rhombohedral AgCdNbO6Ti(02-21) surface (R3); DFT-r2SCAN; E_surf: 1.05 J m-2
trigonal NbS3Ti (P3m1); DFT-r2SCAN; density ρ: 4.27 g/cm³; energy above the convex hull of competing phases: 108 meV/atom; energy of cohesion: 5.41 eV atom⁻¹; N(E_F): 0.23 per eV per atom
hexagonal Al2MgP2S (P6_3mc); DFT-HSE06; theoretical E_g (direct): 3.45 eV; density ρ: 2.25 g/cm³; energy above the convex hull of competing phases: 46 meV/atom
tetragonal GaMg5Tl2 (I4/mcm); r2SCAN, for the best-conducting or the mean polarisation; lowest plasmon resonance energy (max-conductivity or avg. polarization): 11.24 eV
rhombohedral ErSe2Tl (R-3m); DFT-HSE06 (remark: without spin-orbit coupling); assured Fermi surface complexity factor for electrons from HSE06: 5.3; assured electron DOS mass m_de calculated with the HSE06 hybrid functional: 2.41 m0; min[E_CB2(k) − E_CB1(k)] for k near the CBM (HSE06, up to 5 eV): 0.10 eV
tetragonal cesium metatantalate (P4mm); DFT-r2SCAN (remark: without LO-TO splitting); ω_max(Γ): 862 cm⁻¹
SrMg2Mo3O12 (R-3c), temperature: 300; Boltzmann equation in PET-MAD, on a structure that the potential relaxed and DFT didn't; off-diagonal share of the lattice thermal conductivity at room temperature in an MLIP-based BTE calculation: 49.93 %; 4ph share of the total scattering rate of heat-carrying phonons at room temperature (phonon BTE with an ML potential): 28.1 %; phonon mean-free-path at a normalised accumulated thermal conductivity of 0.5 at room temperature (Peierls–Boltzmann equation, ML interatomic potential): 2.2 nm; lattice thermal conductivity along the a axis at room temperature from the Boltzmann transport equation with a machine learning interatomic potential: 1.14 W/mK; MLIP-BTE κ_l ∥ b at room temperature: 1.14 W/mK; phonon thermal conductivity along the c axis at room temperature from the BTE with an ML potential: 1.14 W/mK
tetragonal Au2MgO4 (I4_1/a); Meep, on r2SCAN with the gap of HSE06; wire-grid extinction ratio (ER) at λ = 193 nm: 30.9 dB; wire-grid transmission for the passed polarisation at 193 nm: 28 %